DFT results

orthorhombic Ba2Pb (Pnma), (0 0 1) surface, slab thickness = 21.2 Å
functional: rev-vdW-DF2
remark: doubtful: it includes the strain energy of another functional's geometry
surface energy: 0.72 J/m²

rhombohedral Ni3Si4 (R-3m), (11-20) surface, slab thickness = 3.6 Å
functional: GGA-PBEsol
remark: doubtful
density of states within about 0.2 eV of the Fermi level: 0.560 states/eV per atom

orthorhombic ordered TiPtGe0.6Si0.4 (Imm2), neutral Pt_Si, pure-element reservoirs, 30-atom supercell
functional: HSE
remark: doubtful: it includes the strain energy of another functional's geometry
defect formation energy: 2.85 eV

Ba2CrO3F (P4/nmm)
functional: GGA-PBEsol
elastic Debye temperature: 363.5 K

Hf3S4Te2 (C2/m), Nb substituting for Hf (5-fold site), 1 in 9
functional: rev-vdW-DF2
density of states within about 0.4 eV of the Fermi level: 0.282 states/eV per atom

Al2AuLaPt, (100) film, ~9 Å thick, indexed on the ordered crystal's axes, outermost Al replaced by Cd
functional: HSE
calculated band gap: 0.00 eV

tetragonal AsLaORu (P4/nmm)
functional: HSE
calculated band gap: 0.00 eV

orthorhombic ordered Ge0.4Si0.6C (Imm2), sheet, layer count 2
functional: GGA-PBEsol
remark: doubtful
work function: 4.55 eV

tetragonal PdTa8 (I4/mmm)
functional: MACE-MPA-0 (machine-learned potential)
bulk modulus: 215 GPa

monoclinic ordered Cd0.25Zn0.75S0.75Se0.25 (Cm), (0 1 0) surface, slab thickness = 3.9 Å
functional: HSE
surface energy: 0.30 J/m²

tetragonal GaPdY2 (P4/mmm), (1 1 0) surface, slab thickness = 12.4 Å
functional: HSE
calculated band gap: 0.00 eV

hexagonal ordered Ba0.5Ca0.5O (P-6m2)
functional: SevenNet-0 (machine-learned potential)
volume: 17.9 Å³ per atom

HfZn8 (I4/mmm), neutral C interstitial, 27-atom cell, Hf-rich
functional: SOGGA
remark: doubtful: it includes the strain energy of another functional's geometry
defect formation energy: 1.31 eV

tetragonal N4TaTi4 (I4/m), (1 0 0) surface, slab thickness = 6.6 Å
functional: HISS
calculated band gap: 0.00 eV

rhombohedral Ni2RhSc4Zn (R-3m), Ga_Zn, 1 out of 4
functional: GGA-PBEsol
density of states within about 0.4 eV of the Fermi level: 0.673 states/eV per atom

monoclinic SbSc3Se2 (C2/c)
functional: HSE
remark: doubtful: it includes the strain energy of another functional's geometry
energy of formation: -1.53 eV per atom